At the harmonic transition-state theory on r2SCAN+rVV10//rev-vdW-DF2 level, the reaction Ru(acac)2(CO)2* → Ru(acac)2(CO)* + CO* on Ru(0001) precovered with 15.7 Zn per nm² (1.59 nm² cell, acac: acetylacetonate) (remark: the same calculation in rev-vdW-DF2 missed its lab check on clean surfaces' barriers; may be too fast, as any rise to the separated fragments isn't counted) shows a log10 k_fwd (s⁻¹) at 200 °C of -2.9, a log10 k_fwd (s⁻¹) at 300 °C of -0.3, a log10 k_fwd (s⁻¹) at 400 °C of 1.6 and a log10 of the reaction probability per gas-surface collision at 300 °C of -13.4.

At the harmonic transition-state theory on rev-vdW-DF2 level, the reaction Ir(EtCp)(CO)2* → Ir(EtCp)(CO)* + CO* on Ir(111) (remark: this method missed its lab check on barriers; an adsorbate's ring lies on the surface, and has nearly left its metal) shows a log10 k_fwd (s⁻¹) at 200 °C of 10.5, a log10 k_fwd (s⁻¹) at 300 °C of 10.9 and a log10 k_fwd (s⁻¹) at 400 °C of 11.3.